DFT results

zinc-blende GaAs (F-43m), Zn migration by the interstitial mechanism, path: the lowest for long-range travel, charge +2 by hybrid DFT (HSE06) → migration barrier 0.48 eV